Calculated properties

Compound	Symmetry	System	Functional	Remark	Result
In4P3As	Amm2	-	r²SCAN	-	frequency of the lowest Γ-point optical mode (negative values denote imaginary frequencies) 48.65 cm-1
Li2BiAsF12	P-1	-	GGA-PBE	-	lattice constant a 5.351 Å; unit-cell edge length b 5.526 Å; unit cell dimension c 9.271 Å; density ρ 3.830 g/cm³; average nearest-neighbor distance 1.912 Å; distance from arsenic to the closest atom in its first coordination shell 1.767 Å
ordered Si₀.₅Ge₀.₅	#156	under an applied pressure of 4 GPa	GGA-PBE	-	cell volume per atom 21.1 A^3/atom
4H-SiC	-	(11-20) in-plane biaxial strain of +1.6%, no out-of-plane cell relaxation	GGA-PBEsol	-	average nearest-neighbor distance 1.903 Å; distance from silicon to the closest atom in its first coordination shell 1.902 Å; distance from Si to its farthest first-shell neighbor 1.925 Å
rhombohedral FeBiO₃	#161	-	SCAN	-	calculated minimum vertical band gap 1.831 eV
Sr3HfTi2O9	P-3m1	-	GGA-PBEsol	-	bulk modulus 180 GPa
Pt₃TiSSe₇	#6	+2.4% strain applied along the [010] axis	r²SCAN+D3(BJ)	-	cell volume per atom 21.5 A^3/atom
WMoS₂Te₂	#187	-	PBE+D3(BJ)	-	frequency of the lowest Γ-point optical mode (negative values denote imaginary frequencies) 29.74 cm-1
silver copper chromium selenide AgCuCr₂Se₄	#8	-	GGA-PBE	doubtful: it includes the strain energy of another functional's geometry	E_f -0.31 eV atom⁻¹
CdZn2Sc2O6	R3m	-	r²SCAN	-	conduction-band effective mass 0.38 mₑ
In₂SbCl	-	isolated sheet	HSE	-	calculated band gap 1.44 eV
zirconium tungsten oxide ZrWO₅	#6	(001) in-plane biaxial strain of +1%	GGA-PBEsol	doubtful	conduction-band effective mass 0.64 mₑ
YCrO4	I41/a	+2% biaxial strain in the (001) plane, other dimensions held	PW91	-	magnetic moment per atom 0.17 μB/atom
ordered Sc₀.₅In₀.₅N	#123	-	DFT-LDA	doubtful	directional harmonic mean hole mass ⟨1/mh*⟩⁻¹ 0.517 mₑ
ordered Si₀.₅Sn₀.₅	#186	+2% strain applied along the [1-100] axis	GGA-PBE	-	cell volume per atom 28.2 A^3/atom
ordered W₀.₂₅Mo₀.₇₅S₂	#25	(010) in-plane biaxial strain of +1.5%, no out-of-plane cell relaxation	r²SCAN+D3(BJ)	-	calculated band gap 0.75 eV